First-principles data

orthorhombic Sr₃SSe₂ (010) surface [Immm], film thickness 6.1 Å by GW (G0W0@r²SCAN) → calculated min. direct gap 4.728 eV
monoclinic ZrBrCl [P2₁/m], nanosheet, 2-layer slab by HSE03 → calculated min. direct gap 0.841 eV, hole effective mass mh* harmonically averaged over directions 0.893 m_0